Calculated properties

GGA-PBEsol predicts that manganese selenide (MnSe) in R-3m, #166 has a net magnetic moment of 0.00 μB/atom.